Simulation summary

According to PBEsol, orthorhombic Nb3 Ru1 [Immm, #71] has a formation energy of -0.19 eV per atom.

At the mBEEF level, orthorhombic Al1 Ga2 N1 Sb2 [Imm2, #44] shows a formation energy of -0.18 eV per atom.

At the PBEsol level, tetragonal Cu8 Ir1 [I4/mmm, #139] shows a formation energy of 0.05 eV per atom.

At the PBEsol level, tetragonal Cu3 Mo1 Ti4 [P4/mmm, #123] shows a formation energy of -0.09 eV per atom.

At the MACE-MPA-0 (machine-learned potential) level, CdSbS2Br [C2/m] shows a formation energy of -0.57 eV per atom.

At the PET-OMAD-S (machine-learned potential) level, orthorhombic As2 Cd3 P1 Rb1 Zn1 [Pmm2, #25] shows a formation energy of -0.20 eV per atom.

According to r2SCAN, monoclinic Lu2 N2 O3 Sc2 [Cm, #8] has a formation energy of -2.86 eV per atom.

At the WC level, NaKCd2As2 [P4mm] shows a formation energy of -0.42 eV per atom.

At the r²SCAN+D4+SOC level, orthorhombic Al2 Ba1 Se2 Te2 [Cccm, #66] shows a formation energy of -1.26 eV per atom.

At the HSE06 level, tetragonal Pd2 Ta3 [I4/mmm, #139] (remark: doubtful: it includes the strain energy of another functional's geometry) shows a formation energy of -0.40 eV per atom.

At the AM05+SOC level, monoclinic Ac1 Rb2 Te4 Y1 [P2/m, #10] (remark: doubtful: it includes the strain energy of another functional's geometry) shows a formation energy of -1.37 eV per atom.

At the SOGGA level, orthorhombic Mg1 Sn1 Zn1 Zr1 [Pmmm, #47] shows a formation energy of -0.38 eV per atom.

According to BLYP, orthorhombic Ni2 V1 [Cmcm, #63] (remark: doubtful: it includes the strain energy of another functional's geometry) has a formation energy of -0.20 eV per atom.

At the RPA@r²SCAN level, orthorhombic Al2 O8 P1 Sb1 [Cmmm, #65] shows a formation energy of -2.44 eV per atom.

At the LAK level, tetragonal Hg2 Se1 Te2 Zn1 [I4̄m2, #119] shows a formation energy of -0.22 eV per atom.

At the vdW-DF2 level, hexagonal C2 Cu1 Sb1 Ti4 [P6̄m2, #187] shows a formation energy of -0.50 eV per atom.

At the HSE06 level, monoclinic Ba1 C2 O6 Sr1 [P2₁/m, #11] shows a formation energy of -2.36 eV per atom.

At the MACE-MPA-0 (machine-learned potential) level, tetragonal Ir1 Pt1 Rh2 [I4/mmm, #139] shows a formation energy of -0.02 eV per atom.

At the LDA level, orthorhombic Ag1 C8 Cu1 N8 Ni2 [Amm2, #38] (remark: doubtful: it includes the strain energy of another functional's geometry) shows a formation energy of 0.51 eV per atom.

At the HSE06 level, Nb6C2ON3 [Cm] shows a formation energy of -1.14 eV per atom.

According to HSE06, tetragonal Al2 Cu2 Pd1 Pt1 Ti2 [P4̄m2, #115] (remark: doubtful: it includes the strain energy of another functional's geometry) has a formation energy of -0.73 eV per atom.

At the mBEEF level, MgPt2Al [P4/mmm] shows a formation energy of -1.14 eV per atom.

According to SevenNet-l3i5 (machine-learned potential), monoclinic Ba1 C4 N4 Pb1 S4 [C2, #5] has a formation energy of -0.25 eV per atom.

According to PBEsol, triclinic O11 Sc2 Si3 Sn1 [P1, #1] (remark: doubtful: it includes the strain energy of another functional's geometry) has a formation energy of -2.72 eV per atom.

At the HSE06 level, orthorhombic C1 Mo2 N2 Nb2 [Imm2, #44] shows a formation energy of -0.57 eV per atom.

According to r2SCAN, SrCaCd2 [Fm-3m] has a formation energy of -0.35 eV per atom.

According to WC, trigonal Hf3 P4 V1 [P3m1, #156] has a formation energy of -1.21 eV per atom.

At the SCAN+rVV10 level, Sn3Ge3Si2 [P3m1] shows a formation energy of 0.12 eV per atom.

Experimentally, Ge3N4 (phase not stated) has a formation enthalpy of -65.3 kJ/mol, or -0.0967 eV/atom (298 K). According to r2SCAN, α-germanium nitride (remark: doubtful: two programs disagree under PBEsol) has a formation energy of -0.16 eV per atom.

According to r²SCAN+rVV10, half-Heusler TaFeSb has a formation energy of -0.20 eV per atom.

At the PBEsol level, tetragonal Mo1 Ni3 Zn2 [P4/mmm, #123] shows a formation energy of -0.20 eV per atom.

According to r2SCAN, orthorhombic Sc2 Se4 Ti1 [Cmmm, #65] (remark: doubtful) has a formation energy of -1.76 eV per atom.